First-principles data

m-zirconium oxide, Ar at an interstitial site, most stable configuration on the diffusion path / r2SCAN (remark: not checked against measurements) / relaxation volume of the defect with charge 0: 13.8 Å^3
amorphous oxide with a metal composition of In:Ga:Zn = 2:1:1, O atom (bonded to 3 In and 1 Ga; 2.92 Å from the defect) at interstitial H (charge -1; as a hydroxyl; nearest metals Zn at 2.3 Å, In at 2.6 Å, In at 2.7 Å, In at 3.0 Å and In at 3.0 Å) / LAK on r2SCAN geometries (remark: such values missed their lab check; a learned potential made the glass; it may ionize in a larger cell; metals trap two of the electrons, and in HSE06 such forms are almost never as stable as charge +1) / ¹⁷O quadrupole coupling constant (C_Q): -2.07 MHz
surface reaction Mo(NH)I$_{2}$(ads) + H(ads) → Mo(NH)I(ads) + HI(ads) on Mo/N-terminated β-Mo$_{2}$N(001) / harmonic transition-state theory on RPBE//rev-vdW-DF2 (remark: the program warned about an electronic state; only an estimate, as no saddle converged) / 200 °C forward rate constant per site at unit coverages, log10(k/s⁻¹): -11.3 / 300 °C forward rate constant per site at unit coverages, log10(k/s⁻¹): -7.0 / 400 °C forward rate constant per site at unit coverages, log10(k/s⁻¹): -4.0 / log10 of the reverse reaction rate per site in s⁻¹ at unit coverages and 300 °C: 7.0
clean Si(111)-2×2 with adatoms, band of the rock of CH3 bonded to Si (mixed with the wag of SiH2 bonded to C and Si; 2 modes per cell) at the reacting site after the step SiH3CH3(g) → SiH2CH3* + H* (at an adatom and the nearest rest atom (bare Si and bare Si)), in-plane cell area of 1.5 nm² / r2SCAN+rVV10 (remark: not checked against measurements; this method's intensities are noisy on Si and Ge, and weak ones by twofold or more; the product may have lower forms) / IR intensity per cell from the dynamic dipole normal to the surface: 76 km/mol
rutile titania, Ti-site Pb, chemical potentials referenced to the elemental phases / r2SCAN with HSE06 band edges (remark: not checked against measurements) / formation energy (E$_{F}$ = E$_{g}$/2): 7.80 eV / most stable charge state with the Fermi level at midgap: 0.00 e
a-SiO$_{2}$ (4.1 OH/nm²), reaction O-H* + Hf(OiPr)4 → O-Hf(OiPr)3* + iPrOH (Hf(OiPr)4 = tetraisopropoxohafnium) at a full inhibitor layer of (dimethylamino)trimethylsilane (bound by SiMe3(NMe2) + H* → SiC3H9* + C2H7N; 2.8 per nm²), A = 1.45 nm² per cell / r2SCAN+rVV10 (remark: one patch of a glass that a learned potential made; the slab has a lower form) / Bader charge on the reacting H atom in the transition state: 0.64 e / Bader charge on the reacting Hf atom in the transition state: 2.66 e
zinc blende gallium(III) arsenide in #216, Fe at an interstitial site / DD-RSH-CAM / distance between Fe and its nearest neighbor As in the +2 charge state: 2.51 Å / distance between Fe and its nearest neighbor Ga in the +1 charge state: 2.56 Å
Ti2AlN in P63/mmc, neutral Al vacancy, removed Al referred to the pure element / RPBE on rescaled r2SCAN geometries (remark: not checked against measurements) / formation energy E$_{f}$: 2.96 eV